Computed values

At the SevenNet-l3i5 (machine-learned potential) level, cubic V₄Co₄Si₃Ge (P4̄3m) shows an aggregate shear-wave velocity VS of 2.529 km s⁻¹ and a Debye temperature ΘD from the average sound velocity of 357.5 K. At the PET-MAD-S 1.6 (machine-learned potential) level, BaSr2Cd6N6 (P-31m) shows an aggregate shear-wave velocity VS of 2.671 km s⁻¹ and a Debye temperature ΘD from the average sound velocity of 343.9 K. At the PET-OMAD-S (machine-learned potential) level, monoclinic Mg₂Zn₈Se₈TeS (C2) shows an aggregate shear-wave velocity VS of 2.196 km s⁻¹ and a Debye temperature ΘD from the average sound velocity of 256.5 K. At the PET-OMat-S (machine-learned potential) level, LiInMn4Rh6 (I4/mmm) shows an aggregate shear-wave velocity VS of 2.663 km s⁻¹ and a Debye temperature ΘD from the average sound velocity of 365.2 K. According to MACE-MPA-0 (machine-learned potential), monoclinic Rb₂O₄ICl (C2/m) has an aggregate shear-wave velocity VS of 1.563 km s⁻¹ and a Debye temperature ΘD from the average sound velocity of 183.0 K. At the Stillinger-Weber (force field) level, monoclinic Cd₄Zn₆Te₃SSe₆ (Pm) shows an aggregate shear-wave velocity VS of 2.280 km s⁻¹ and a Debye temperature ΘD from the average sound velocity of 256.3 K. At the r²SCAN level, Cd6Se4TeS (C222) shows an aggregate shear-wave velocity VS of 1.676 km s⁻¹ and a Debye temperature ΘD from the average sound velocity of 182.4 K. At the PBEsol level, Cs2Rb2Cd4SbAs3 (I4mm) shows an aggregate shear-wave velocity VS of 1.522 km s⁻¹ and a Debye temperature ΘD from the average sound velocity of 160.2 K. According to PBEsol, monoclinic La₈P₄Se₂S (C2/m) has an aggregate shear-wave velocity VS of 2.613 km s⁻¹ and a Debye temperature ΘD from the average sound velocity of 285.1 K. According to EAM (force field), orthorhombic Fe₅CoPdPt₃ (Pmm2) has an aggregate shear-wave velocity VS of 1.898 km s⁻¹ and a Debye temperature ΘD from the average sound velocity of 274.4 K. At the SevenNet-0 (machine-learned potential) level, orthorhombic Mg₄MoW₃N₈ (Imm2) shows an aggregate shear-wave velocity VS of 2.503 km s⁻¹ and a Debye temperature ΘD from the average sound velocity of 392.7 K. At the SevenNet-0 (machine-learned potential) level, tetragonal Sc₆Ru₄CuAu (I4/mmm) shows an aggregate shear-wave velocity VS of 2.001 km s⁻¹ and a Debye temperature ΘD from the average sound velocity of 260.2 K. At the SevenNet-l3i5 (machine-learned potential) level, Mg2Zn6SeS3Te4 (Fmm2) shows an aggregate shear-wave velocity VS of 2.097 km s⁻¹ and a Debye temperature ΘD from the average sound velocity of 236.1 K. According to r²SCAN, orthorhombic Ru₂TaVO₈ (Imm2) has an aggregate shear-wave velocity VS of 3.723 km s⁻¹ and a Debye temperature ΘD from the average sound velocity of 566.5 K. At the MACE-MPA-0 (machine-learned potential) level, PdPtNi3 (Pm) shows an aggregate shear-wave velocity VS of 2.364 km s⁻¹ and a Debye temperature ΘD from the average sound velocity of 336.8 K. According to MACE-MPA-0 (machine-learned potential), CdZnHg2STe3 (Amm2) has an aggregate shear-wave velocity VS of 1.523 km s⁻¹ and a Debye temperature ΘD from the average sound velocity of 159.5 K.